Simulation summary

formula, symmetry, case, theory, remark, result
Ta2Mo3, R-3m, "(0001) surface, 9.3 Å film", PBEsol, -, vacuum work function 3.94 eV
BaAl2Si2, I4/mmm, -, LDA, -, electronic DOS in a window of about ±0.4 eV centered on the Fermi energy 0.264 states/eV per atom
TaVSi(100) slab, P4/nmm, 15.8 Å film, MS0, -, vacuum work function 4.30 eV
Ca₂Au₈Sn, P1̄, "neutral vacancy on the Ca sublattice, 33-atom cell", PBEsol, -, mean radial displacement of the defect's first coordination shell (positive outward) -0.036 Å; largest host-atom relaxation distance 0.174 Å
B2 ruthenium aluminide, -, "Zr incorporated on the Al sublattice, 1 in 16", HSE06, -, electronic DOS in a window of about ±0.4 eV centered on the Fermi energy 0.603 states/eV per atom
CoPd2Cu3Sn2, Pmmm, -, HSE06, -, electronic DOS in a window of about ±0.4 eV centered on the Fermi energy 0.348 states/eV per atom
GeSiCSn, Pmm2, -, PBEsol, -, volume 18.2 A^3/atom
Sr2SnF8, C2/m, "Ge substituting for Sn, 1 in 4", HSE06, -, calculated largest energy gap near the Fermi level 6.981 eV; calculated ε(lowest unoccupied) − ε(highest occupied) 6.981 eV
La₃Cu₂Sn₂, Immm, -, LDA, -, magnetic moment per atom 0.00 μ_B/atom
MgCd2O3, Cmc21, "(100) surface, 10.5 Å film", r2SCAN+D3(BJ), -, ionization potential (IP) 6.02 eV
Ni₃CdO₇, R3̄, -, PBEsol, -, calculated band gap E_g 0.68 eV
Ge₂AlTaO₆, -, "Cu incorporated on the Ge sublattice in a sheet, 1 in 6", TASK, doubtful, vacuum work function 6.28 eV